compound  case  functional  remark  energy of the transition state with respect to the separated reactants [eV]  activation barrier relative to the adsorbed state [eV]
a-SiO2 slab with 4.1 surface OH per nm²  reaction O-[C3H9Si]* + SiH2(NEt2)2 → O-SiH2(NEt2)* + [C3H9Si]NEt2 (SiH2(NEt2)2 = bis(diethylamino)silane) at a full inhibitor layer of (dimethylamino)trimethylsilane (bound by SiMe3(NMe2) + H* → SiC3H9* + C2H7N; 2.8 per nm²), less one molecule per cell,, in-plane cell area 1.45 nm²  HSE06-D3(BJ)//r2SCAN+rVV10  not checked against measurements; from a constrained structure, not a true saddle; one patch of a glass that a learned potential made; the slab has a lower form  1.46  2.21